Computed values

bare Mo(110) versus amorphous SiO2 with 4.1 OH per nm², initial uptake of MoCl5 after the inhibitor methanesulfonic acid (100 Pa; a full layer wherever it stays), precursor at 10 Pa / transition-state theory on r2SCAN+rVV10 (no better than guessing on published processes) (remark: this method missed its lab check on sticking probabilities; first steps on ideal surfaces, not a film's selectivity; one patch of a glass that a learned potential made; the limits are for a further step that takes 1 s or no time; the slab has a lower form; this approach missed its lab check on selectivity; uptake on Mo(110) is rough) / lower limit of log10 of the uptake-rate ratio Mo(110)/SiO2 at 250 °C: -3.8 / upper end of the range of log10(rate on Mo(110) / rate on SiO2) for uptake at 250 °C: 23.5